With PBE+D3(BJ), we obtain for a two-dimensional structure of Al4Se3S (remark: doubtful) a VBM depth below vacuum of 6.00 eV. Calculations on a two-dimensional structure of BiSbSe3 with PBE+D3(BJ) (remark: doubtful) yield a VBM depth below vacuum of 5.69 eV. With r2SCAN+rVV10+SOC, we obtain for a two-dimensional structure of MoSe2 (molybdenum(IV) selenide) (keeping the MoS2 lattice) a VBM depth below vacuum of 5.32 eV. Calculations on a sheet of SnGeSeTe (+1.6% uniaxial strain in its plane, at right angles to a shortest lattice vector, other dimensions held) with PBE+D3(BJ) (remark: doubtful) yield a VBM depth below vacuum of 4.35 eV.